Compound, Space group, Case, Method, Remark, Result
As₂SSe₂, C2/m, "I_Se center (3-fold site), substitution level 1/12", PET-OMat-S+D3(BJ) (machine-learned potential), -, substitution energy 0.12 eV
MgSc₃Ir₂, P4/mmm, "Ca_Mg center, substitution level 1/4", DFT-r2SCAN, -, substitution energy 0.73 eV
Rh₂AgZn₃, Cmmm, "Vac_Zn⁰ center (14-fold site), 24-atom supercell, referenced to the pure elements", DFT-PBEsol, -, defect formation energy 2.40 eV
Ag₇Cu₂, P3̄m1, "(101̄1) surface, 9.7 Å thick film", HISS, -, density of states within about 0.2 eV of the Fermi level 0.233 states/eV per atom
HfZrS₂Te₂, -, "Vac_Zr⁰ center in a sheet, 36-atom supercell, referenced to the pure elements", DFT-r2SCAN, -, defect formation energy 7.01 eV
Y2PdAg, P4/mmm, "neutral Pd vacancy, 32-atom cell, from the pure elements", DFT-HSE06, doubtful: it includes the strain energy of another functional's geometry, defect formation energy 2.50 eV
molybdenum mononitride, P6₃/mmc, "Vac_Mo⁰ center (site 2 of 2), simulation box of 32 atoms", AM05, -, density of states within about 0.4 eV of the Fermi level 0.403 states/eV per atom
cadmium polonide, F4̄3m, "(110) surface, 11.8 Å thick film", r2SCAN+D3(BJ), doubtful: it includes the strain energy of another functional's geometry, surface energy 0.31 J/m2